DFT results

We ran the study of adsorption in HSE06+D4 (starting from r²SCAN+rVV10's structures) on rhombohedral Ge4Te3S (11-20) (R3m) and found that its HSE06-D4 E_ad of O is 1.15 eV, its HSE06-D4 E_ad of S is 0.34 eV and its oxygen adsorption energy minus sulfur adsorption energy using HSE06 with the D4 dispersion correction is 0.81 eV.

We ran the study of adsorption in HSE06+D4 (starting from r²SCAN's structures) on tetragonal W2ThSi2C (001) (P4/mmm) and found that its HSE06-D4 E_ad of O is -2.11 eV.

When orthorhombic VSnO4 (010) (Cmmm) (slab: large) is calculated with the study of adsorption in HSE06+D4 (starting from r²SCAN's structures), the HSE06-D4 E_ad of O is 3.59 eV.

When the (01-12) face of icosahedral boron arsenide (B6As) is calculated with the study of adsorption in HSE06+D4 (starting from r²SCAN's structures), the HSE06-D4 E_ad of O is 0.44 eV, the HSE06-D4 E_ad of S is -1.82 eV and the oxygen adsorption energy minus sulfur adsorption energy using HSE06 with the D4 dispersion correction is 2.255 eV.

We ran the study of adsorption in HSE06+D4 (starting from r²SCAN's structures) on orthorhombic AlSc2Si (001) (Amm2) and found that its HSE06-D4 E_ad of O is -2.05 eV.

We ran the study of adsorption in HSE06+D4 (starting from r²SCAN's structures) on the (100) surface of rock-salt HfN (Fm-3m) and found that its HSE06-D4 E_ad of O is -1.339 eV.

When orthorhombic Sc2Te3 (010) (Fddd) is calculated with the study of adsorption in HSE06+D4 (starting from r²SCAN+rVV10's structures), the HSE06-D4 E_ad of O is 0.47 eV, the HSE06-D4 E_ad of S is -0.49 eV and the oxygen adsorption energy minus sulfur adsorption energy using HSE06 with the D4 dispersion correction is 0.967 eV.

When the (001) surface of MgZr4N5 (I4/m) is calculated with the study of adsorption in HSE06+D4 (starting from r²SCAN's structures), the HSE06-D4 E_ad of O is -0.35 eV.

When the (010) surface of Si4Te3Se (P2/c) is calculated with the study of adsorption in HSE06+D4 (starting from r²SCAN+rVV10's structures), the HSE06-D4 E_ad of O is -0.05 eV, the HSE06-D4 E_ad of S is -0.81 eV and the oxygen adsorption energy minus sulfur adsorption energy using HSE06 with the D4 dispersion correction is 0.764 eV.

We ran the study of adsorption in HSE06+D4 (starting from r²SCAN's structures) on C54-TiSi2 (111) and found that its HSE06-D4 E_ad of O is -0.83 eV.

We ran the study of adsorption in HSE06+D4 (starting from r²SCAN's structures) on CuPt-ordered AlGaAs2 (11-20) (R3m) and found that its HSE06-D4 E_ad of O is 0.39 eV, its HSE06-D4 E_ad of S is -0.37 eV and its oxygen adsorption energy minus sulfur adsorption energy using HSE06 with the D4 dispersion correction is 0.766 eV.

We ran the study of adsorption in HSE06+D4 (starting from r²SCAN's structures) on A15 Nb3Te (211) and found that its HSE06-D4 E_ad of O is -2.325 eV.

When orthorhombic CuY3Ge3 (001) (Imm2) is calculated with the study of adsorption in HSE06+D4 (starting from r²SCAN's structures), the HSE06-D4 E_ad of O is -1.488 eV.

When B20 RuGe (210) is calculated with the study of adsorption in HSE06+D4 (starting from r²SCAN's structures), the HSE06-D4 E_ad of O is 0.37 eV, the HSE06-D4 E_ad of S is -1.89 eV and the oxygen adsorption energy minus sulfur adsorption energy using HSE06 with the D4 dispersion correction is 2.257 eV.

We ran the study of adsorption in HSE06+D4 (starting from r²SCAN+rVV10's structures) on orthorhombic CaSrGe (001) (Pnma) (remark: at this coverage) and found that its HSE06-D4 E_ad of O is -1.28 eV and its oxygen adsorption energy minus sulfur adsorption energy using HSE06 with the D4 dispersion correction is 1.273 eV.

We ran the study of adsorption in HSE06+D4 (starting from r²SCAN's structures) on zinc-blende MgSe (110) and found that its HSE06-D4 E_ad of O is 1.49 eV, its HSE06-D4 E_ad of S is 0.51 eV and its oxygen adsorption energy minus sulfur adsorption energy using HSE06 with the D4 dispersion correction is 0.983 eV.

We ran the study of adsorption in HSE06+D4 (starting from r²SCAN+rVV10's structures) on tetragonal HgAg2SiTe4 (001) (I-42m) and found that its HSE06-D4 E_ad of O is 0.86 eV, its HSE06-D4 E_ad of S is 0.79 eV and its oxygen adsorption energy minus sulfur adsorption energy using HSE06 with the D4 dispersion correction is 0.072 eV.

We ran the study of adsorption in HSE06+D4 (starting from r²SCAN's structures) on tetragonal Al2SbAs (110) (I-42d) (slab: large) and found that its HSE06-D4 E_ad of O is 0.09 eV, its HSE06-D4 E_ad of S is -0.70 eV and its oxygen adsorption energy minus sulfur adsorption energy using HSE06 with the D4 dispersion correction is 0.787 eV.

We ran the study of adsorption in HSE06+D4 (starting from r²SCAN+rVV10's structures) on the (102) surface of Cd3ZnTe4 (I-42m) and found that its HSE06-D4 E_ad of O is 2.00 eV, its HSE06-D4 E_ad of S is 0.57 eV and its oxygen adsorption energy minus sulfur adsorption energy using HSE06 with the D4 dispersion correction is 1.438 eV.

We ran the study of adsorption in HSE06+D4 (starting from r²SCAN's structures) on orthorhombic Nb4SiC2 (130) (Cmcm) and found that its HSE06-D4 E_ad of O is -2.24 eV.

When the (110) surface of chalcopyrite BeSiAs2 (I-42d) is calculated with the study of adsorption in HSE06+D4 (starting from r²SCAN's structures), the HSE06-D4 E_ad of O is -0.04 eV, the HSE06-D4 E_ad of S is -0.38 eV and the oxygen adsorption energy minus sulfur adsorption energy using HSE06 with the D4 dispersion correction is 0.341 eV.

We ran the study of adsorption in HSE06+D4 (starting from r²SCAN's structures) on tetragonal CuNiTi (103) (I4mm) (remark: on one of two sides that nearly tie) and found that its HSE06-D4 E_ad of O is -3.13 eV and its nitrogen adsorption energy minus oxygen adsorption energy using HSE06 with the D4 dispersion correction is 0.357 eV.

We ran the study of adsorption in HSE06+D4 (starting from r²SCAN+rVV10's structures) on the (150) surface of Ge2Te2Se (Cmc21) and found that its HSE06-D4 E_ad of O is 1.15 eV, its HSE06-D4 E_ad of S is 0.05 eV and its oxygen adsorption energy minus sulfur adsorption energy using HSE06 with the D4 dispersion correction is 1.092 eV.

We ran the study of adsorption in HSE06+D4 (starting from r²SCAN+rVV10's structures) on the (100) surface of MgBe2Se3 (Cmc21) and found that its HSE06-D4 E_ad of O is 1.02 eV, its HSE06-D4 E_ad of S is 0.59 eV and its oxygen adsorption energy minus sulfur adsorption energy using HSE06 with the D4 dispersion correction is 0.428 eV.